Calculations on a Cd atom occupying a Ti lattice site (CdTi) (7-fold site) in tetragonal Ti₅Se₄ (I4/m, #87) (1 in 15) with PET-OMAD-S (machine-learned potential) yield an energy of substitution of 2.65 eV.